Compound & System & Functional & Remark & Relaxation energy in charge state +2, from the equilibrium geometry of charge state +1 [eV] & Relaxation energy in charge state +1, from the equilibrium geometry of charge state +2 [eV] \\
\hline
alpha-quartz SiO$_{2}$ & (C$_\text{O}$ + K$_\text{i}$) complex, net spin 1 μB at charge +2 and 2 μB at charge +1, in a metastable form at charge +1 & DFT-HSE06 & it has rearranged away from the named sites; a lower electronic state was found; such values missed their lab check & 2.33 & 4.57 \\